{"formula": "AuGaSe2 (101) surface", "sg": "#84", "case": "film thickness 4.4 Å", "xc": "HSE06", "calculated band gap [eV]": 3.00}
{"formula": "Tl2ReBr6", "sg": "C2/m", "case": "sheet, 1 layer", "xc": "HSE06", "remark": "not the ground state", "valence band maximum below the vacuum level [eV]": 6.75}
{"formula": "ordered W0.25Mo0.75S0.75Te1.25", "sg": "#6", "case": "neutral Mo vacancy (VMo) (site 3 of 3), periodic cell with 24 atoms", "xc": "SCAN+rVV10", "calculated largest eigenvalue gap in the neighborhood of the Fermi level [eV]": 0.326, "calculated E_gap (HOMO-LUMO) [eV]": 0.326}
{"formula": "Ba2MgAu6Al", "case": "film, in (11-20) orientation,, with a thickness of about 10 Å, orientation given in the ordered crystal's own axes", "xc": "r2SCAN", "electron work function [eV]": 3.91}